A (100) film of MoIr8 (about 8 Å thick ({110} on the underlying cubic axes), with Pd for the outermost Ir) was studied in r²SCAN (remark: doubtful), where its density of states within about 0.2 eV of the Fermi level equals 1.185 states/eV per atom.